Calculated properties

the aqueous cleavage of the Mo-O bond of MoO2(OH)-OMoO2OH (a cluster model of MoO3) by HCl, 3 further explicit waters, etchant at 1 mol/L, its parts already together, a path on which the metal first binds the new group by ωB97M-V/C-PCM//B3LYP-D4 (remark: this method missed its lab check; the change with temperature is unreliable; the metal has fewer neighbors than in many solids, so may react far more easily than its film; the metal may hold too few waters; ωB97M-V's barriers on metals are below measured ones; forms with a further bridge, which can be much lower, were left out) → log10 of the reaction rate per bond in 1/s from the Eyring equation at 80 °C with the preassociated etchant complex at 1 M 8.3
W–O bond cleavage in WO2(OH)-OWO2OH (a cluster model of WO3) by HF2⁻ in aqueous solution, microsolvated by 4 extra waters, 1 mol/L etchant, metal binds the entering ligand first by ωB97M-V/C-PCM//B3LYP-D4 (remark: this method missed its lab check; the change with temperature is unreliable; the metal has fewer neighbors than in many solids, so may react far more easily than its film; the metal may hold too few waters; ωB97M-V's barriers on metals are below measured ones; forms with a further bridge, which can be much lower, were left out) → base-10 logarithm of the per-bond Eyring rate in s⁻¹ at 80 °C and an etchant concentration of 1 mol L⁻¹ 2.2
the aqueous cleavage of the Ti-N bond of TiF3-NH2 (a cluster model of the oxidised surface of a nitride of Ti) by HF, 3 further explicit waters, etchant at 1 mol/L, a path on which the metal first binds the new group by r2SCAN-D4/SMD//B3LYP-D4 (remark: this method missed its lab check; the change with temperature is unreliable; the metal has fewer neighbors than in many solids, so may react far more easily than its film; the metal may hold too few waters; ωB97M-V's barriers on metals are below measured ones) → base-10 logarithm of the per-bond Eyring rate in s⁻¹ at 80 °C and an etchant concentration of 1 mol L⁻¹ 3.9
aqueous cleavage of the Si-N bond of SiCl(OH)2-NHSiH3 (a cluster model of nitride with leftover Cl) by H3PO4 with H3O⁺, associative reaction path, 1 M etchant as a preformed complex, 3 added explicit waters by LC-ωPBE-D3(BJ)/SMD//B3LYP-D4 (remark: this method missed its lab check; the change with temperature is unreliable; ωB97M-V's Si-N barriers are far below those from measured etch rates) → log10 of the reaction rate per bond in 1/s from the Eyring equation at 80 °C with the preassociated etchant complex at 1 M 6.2, log10 of the reaction rate per bond in 1/s from the Eyring equation at 160 °C with the preassociated etchant complex at 1 M 5.4
Hf–O bond cleavage in Hf(OH)3-OHf(OH)3 (a cluster model of HfO2) by H3PO4 in aqueous solution, microsolvated by 3 extra waters, 1 mol/L etchant, metal binds the entering ligand first by r2SCAN-D4/SMD//B3LYP-D4 (remark: this method missed its lab check; the metal has fewer neighbors than in many solids, so may react far more easily than its film; the metal may hold too few waters; ωB97M-V's barriers on metals are below measured ones; forms with a further bridge, which can be much lower, were left out) → base-10 logarithm of the per-bond Eyring rate in s⁻¹ at 25 °C and an etchant concentration of 1 mol L⁻¹ 4.3
Si–O bond cleavage in Si(OSiH3)(OH)2-OSiH3 (a cluster model of SiO2) by HF2⁻ in aqueous solution, with 6 extra explicit water molecules and 1 M etchant, via an associative route by ωB97M-V/C-PCM//B3LYP-D4 (remark: this method missed its lab check; the change with temperature is unreliable) → base-10 logarithm of the per-bond Eyring rate in s⁻¹ at 80 °C and an etchant concentration of 1 mol L⁻¹ 3.4
aqueous cleavage of the Si-P bond of Si(OH)3-PH2 (a cluster model of phosphorus-doped silicon) by HF, with 3 extra explicit water molecules and 1 M etchant, via an associative route by LC-ωPBE-D3(BJ)/SMD//B3LYP-D4 (remark: this method missed its lab check; the change with temperature is unreliable) → base-10 logarithm of the per-bond Eyring rate in s⁻¹ at 80 °C and an etchant concentration of 1 mol L⁻¹ 2.2
the aqueous cleavage of the Si-Si bond of SiH2F-SiH3 (a cluster model of silicon) by HF with H3O⁺, 3 further explicit waters, etchant at 1 mol/L, its parts already together, associative path by DLPNO-CCSD(T)/CBS//B3LYP-D4 plus ωB97M-V/SMD solvation (remark: this method missed its lab check; the change with temperature is unreliable) → log10 of the reaction rate per bond in 1/s from the Eyring equation at 80 °C with the preassociated etchant complex at 1 M -7.1
acid hydrolysis of the Ge–O bond in the SiGe cluster model GeH(SiH3)2-OH by aqueous H3O⁺, with 3 extra explicit water molecules and 1 M etchant, via an associative route by ωB97M-V/C-PCM//B3LYP-D4 (remark: this method missed its lab check; the change with temperature is unreliable) → base-10 logarithm of the per-bond Eyring rate in s⁻¹ at 80 °C and an etchant concentration of 1 mol L⁻¹ 8.4, base-10 logarithm of the per-bond Eyring rate in s⁻¹ at 160 °C and an etchant concentration of 1 mol L⁻¹ 7.5
In–O bond cleavage in In(OH)F(H2O)-OIn(OH)2(H2O) (a cluster model of In2O3) by HCl in aqueous solution, explicit solvation by 3 extra waters, 1 molar etchant in preassociated form, bond from metal to entering group formed first by r2SCAN-D4/SMD//B3LYP-D4 (remark: this method missed its lab check; the change with temperature is unreliable; the metal has fewer neighbors than in many solids, so may react far more easily than its film; the metal may hold too few waters; ωB97M-V's barriers on metals are below measured ones; forms with a further bridge, which can be much lower, were left out) → log10 of the reaction rate per bond in 1/s from the Eyring equation at 80 °C with the preassociated etchant complex at 1 M 7.5
the aqueous cleavage of the Zr-O bond of Zr(OH)3-OZr(OH)3 (a cluster model of ZrO2) by water, 6 further explicit waters, in pure water, hydrolysis by LC-ωPBE-D3(BJ)/SMD//B3LYP-D4 (remark: this method missed its lab check; the change with temperature is unreliable; the metal has fewer neighbors than in many solids, so may react far more easily than its film; the metal may hold too few waters; ωB97M-V's barriers on metals are below measured ones; forms with a further bridge, which can be much lower, were left out) → log10 of the pseudo-first-order Eyring rate constant per bond in s⁻¹ at 80 °C in pure water 6.3, log10 of the pseudo-first-order Eyring rate constant per bond in s⁻¹ at 160 °C in pure water 7.4
acid hydrolysis of the Ta–O bond in the Ta2O5 cluster model TaO(OH)2-OTaO(OH)2 by aqueous H3O⁺, microsolvated by 4 additional H2O, c(etchant) = 1 mol/L, bond hydrolysis by ωB97M-V/SMD//B3LYP-D4 (remark: this method missed its lab check; the change with temperature is unreliable; the metal has fewer neighbors than in many solids, so may react far more easily than its film; the metal may hold too few waters; ωB97M-V's barriers on metals are below measured ones; forms with a further bridge, which can be much lower, were left out) → base-10 logarithm of the per-bond Eyring rate in s⁻¹ at 80 °C and an etchant concentration of 1 mol L⁻¹ 3.2, base-10 logarithm of the per-bond Eyring rate in s⁻¹ at 160 °C and an etchant concentration of 1 mol L⁻¹ 4.9